Simulation summary

HSE06 predicts that Mn6Cs2GeS5 (Fmm2, no. 42) has a formation energy of -0.96 eV/atom. diffusion Monte Carlo on cohesion (with LDA's fixed nodes, against r2SCAN) gives barium tetraborate (Pmn2_1, no. 31) a correction by diffusion Monte Carlo to the cohesive energy of -0.08 eV per atom. r²SCAN gives Ag2Pd5Si3 (Cmc2_1, no. 36) (spin polarisation off) a density of 9.11 g/cm³, a cohesive energy of 4.41 eV/atom and a states at Fermi level of 0.254 per eV per atom. r2SCAN+rVV10 predicts that InCu6P3 (Imm2, no. 44) has a formation energy of 0.01 eV/atom. r2SCAN+U predicts that MoIrO6 (Pn-3, no. 201) has a volume of 12.6 Å³/atom. r2SCAN+U predicts that Ba3V2O7 (I4/mmm) has a largest atomic moment of 0.76 μB, a magnetisation of 0.00 T and a lead of parallel spins over the best other order of -51 meV per magnetic atom. r²SCAN predicts that Sn6ZnTi (P-3, no. 147) has a volume of 29.8 Å³/atom. r²SCAN predicts that ScHf2N (P21/m) has a volume of 17.4 Å³/atom. r2SCAN+rVV10 predicts that PtSe (P4_2/mmc, no. 131) (spin polarisation off) has a calculated least direct gap of 0.37 eV. r²SCAN gives K2Mg2Al2OHF11 (P2_12_12_1, no. 19) a formation energy of -3.46 eV/atom. r²SCAN predicts that Al9Mn2 (Cmcm, no. 63) has a bulk modulus of 86 GPa. r2SCAN+rVV10 predicts that WHf2O7 (P2_1/c, no. 14) (spin polarisation off) has a density of 8.91 g/cm³ and a cohesive energy of 7.38 eV/atom. r2SCAN+U gives InCoO3 (P6_3mc, no. 186) a largest atomic moment of 1.78 μB, a magnetisation of 0.00 T and a lead of parallel spins over the best other order of -11 meV per magnetic atom. PBEsol+DMFT at 600 K with a fixed double counting predicts that Pd13Co2Ti3Hf2 (P4/mmm, no. 123) (double counting: fixed, bands: pbesol, kelvin: 600) has a magnetic ions' share of the states at the poorer edge of the gap by DMFT, taken as 0 if there is no gap or a wide band sets it of 0.00 %. r²SCAN predicts that Ru7La3 (P321, no. 150) has a volume of 20.0 Å³/atom. r²SCAN predicts that CoV2Hf (P4/nmm, no. 129) has a calculated band gap of 0.00 eV.